When ZrWTe8 (P422) is calculated with r2SCAN+rVV10, the density of states within about 0.2 eV of the Fermi level is 0.259 states/eV per atom.
We ran DFT-PBEsol on tetragonal InH2F (P4/mmm) (+1.5% uniaxial strain parallel to [001]) and found that its density of states within about 0.2 eV of the Fermi level is 0.069 states/eV per atom, its energy relative to the unstrained cell is 2.236 meV/atom and its uniaxial stress, positive in tension is 3.170 GPa.
When cubic Sc3TlB (Pm-3m) (external pressure of 6 GPa) is calculated with DFT-PBEsol, the density of states within about 0.2 eV of the Fermi level is 1.029 states/eV per atom.
We ran DFT (LDA) on Pt3Ge (Fm-3m) (at 15 GPa) and found that its density of states within about 0.2 eV of the Fermi level is 0.560 states/eV per atom and its mean Fermi velocity is 6.439 10⁵ m/s.
When tetragonal Sr2TiRuO6 (P4/mmm) is calculated with LDA (VWN), the density of states within about 0.2 eV of the Fermi level is 0.379 states/eV per atom.
When Pd3Ge (Pm-3m) is calculated with revTPSS (remark: doubtful), the density of states within about 0.2 eV of the Fermi level is 0.278 states/eV per atom.
When Hf3Zr2N5 (R-3m) (+3% uniaxial strain along [010]) is calculated with DFT-PBE, the density of states within about 0.2 eV of the Fermi level is 0.319 states/eV per atom, the energy relative to the unstrained cell is 11.59 meV/atom and the uniaxial stress, positive in tension is 10.43 GPa.
When tetragonal Ca2TiNbO6 (P4/mmm) is calculated with DFT (LDA), the density of states within about 0.2 eV of the Fermi level is 0.196 states/eV per atom.